First-principles data

ωB97M-V/C-PCM//B3LYP-D4 run on aqueous cleavage of the As-O bond of As(OH)2-OAs(OH)2 (a cluster model of the native oxide of a III-V compound of As) by water, 3 additional explicit water molecules, pure water, associative mechanism (remark: this method missed its lab check) finished: overall free-energy barrier ΔG‡ (25 °C, largest climb from the reactants or any earlier minimum) = 89.0 kJ/mol, log10 of the pseudo-first-order Eyring rate constant per bond in s⁻¹ at 25 °C in pure water = -2.8
DFT-LDA run on strontium- and titanium-codoped wurtzite AlN, with 8.33% and 8.33% of cation sites occupied, respectively, cell and ions relaxed to zero stress, one Al40Sr4Ti4N48 SQS cell, single ferroelectric domain (remark: not checked against measurements) finished: piezoelectric constant e33 = 1.68 C/m2, piezoelectric constant e31 = -0.55 C/m2, piezoelectric constant e15 = -0.40 C/m2, effective thin-film piezoelectric coefficient e31,f = -1.24 C/m2